Computed values

A substitutional Co dopant (CoC) in carbon (C) [Fd-3m, cubic] (charge -1, spin 1, about C3v symmetry, nucleus: C with 4 C at 1.53 to 1.55 Å, 3.86 Å from the atom with the most spin, mean of 3 alike) was studied in HSE06, where its smallest-magnitude principal value of the ¹³C hyperfine tensor equals 3.98 MHz, its intermediate-magnitude principal value of the ¹³C hyperfine tensor equals 4.07 MHz, its A(¹³C) principal value (largest in magnitude) equals 5.89 MHz and its core-polarization contribution to the ¹³C isotropic hyperfine coupling constant equals -0.41 MHz.